We ran Boltzmann equation in r²SCAN+rVV10, with Ga's mass set to 115 on Ga2Mg2S5 in P-3m1 (temperature: 300, mass of: Ga, mass: 115.0) and found that its share of κ_lat due to interband phonon tunnelling at 300 K (r2SCAN, Boltzmann equation, mass substitution on one element) is 2.13 %, its 4-phonon to total scattering rate ratio τ_4ph⁻¹/τ_tot⁻¹ for heat-carrying modes with one element's mass rescaled (phonon BTE, r2SCAN, 300 K) is 6.9 %, its κ-weighted median phonon MFP at 300 K with mass substitution on one element (Boltzmann transport, r2SCAN meta-GGA) is 39.9 nm, its lattice thermal conductivity along the a axis at 300 K from the Boltzmann transport equation in r2SCAN with the atomic mass of one element changed is 12.96 W/m·K, its κL along b at 300 K (r2SCAN, phonon BTE, modified mass for one element) is 12.96 W/m·K and its κL along c at 300 K (r2SCAN BTE, mass of one atomic species changed) is 1.35 W/m·K.